Calculated properties

[r2SCAN with HSE06 band edges] AgBiS2 in R-3m: n type limit below conduction band = 0.51 eV
[DFT-r2SCAN] Sc3Ir4Al in Pmmm, No. 47, (001)-oriented surface, outermost layer ScIr, subsurface ScIr and IrAl and, on the other side, outermost layer ScIr, subsurface IrAl: mean surface energy = 2.13 J/m², mean tensile surface stress averaged over directions = 3.0 N/m
[r2SCAN+rVV10] manganese phosphorus triselenide in R-3, No. 148, (01-12)-oriented surface, outermost layer P, subsurface 2 Se: surface energy = 0.5 J/m²
[DFT-r2SCAN] SrNb2V2O11 in Cm, No. 8: energy above hull = 0.0 meV/atom, cohesive energy = 6.32 eV/atom, density = 3.86 g/cm³
[r2SCAN with HSE06 band edges] YMgInS4 in Imma, Al on Mg's site, in the growth that favours it most (remark: further charges may be stable): formation energy with Fermi level at valence band top (charge +1) = -1.36 eV, formation energy with Fermi level at valence band top (charge 0) = 0.34 eV
[DFT-r2SCAN] Sr2Al6O11 in Pnnm, No. 58, Va_O× center, 8h site at (0.0, 0.65, 0.32), O-rich conditions: formation energy = 6.4 eV
[DFT-r2SCAN] GdxY1−xNbO4 (x = 0.5) in C2/c, No. 15, random-alloy phase: mean sizes of spin moments in atomic spheres (Gd) = 6.88 μB
[DFT-r2SCAN] Zr6FeGa2 in P-62m, (0001) surface, ending in half a plane of Zr3Fe over Zr3Ga2: surface energy = 1.9 J/m²
[r2SCAN with HSE06 band edges] Hg2P3Cl in C2/c: n type limit below conduction band = 0.16 eV
[DFT-r2SCAN] Ca3Si2P4 in P21/c, (010) surface, ending in Ca2P over P: tensile surface stress averaged over directions = 0.8 N/m
[r2SCAN with HSE06 band edges] KCa4(BO3)3 in Ama2, No. 40, Tb_Ca center, Wyck. 4a, frac. coords. 0 0 0.47, most defect-favoring growth limit: formation energy with Fermi level at valence band top (charge +1) = -3.90 eV, formation energy with Fermi level at valence band top (charge -1) = 7.35 eV
[r2SCAN+rVV10 with HSE06 band edges] Ba2YGaTe5 in Cmc21, No. 36: p type limit above valence band = 0.04 eV, n type limit below conduction band = -0.46 eV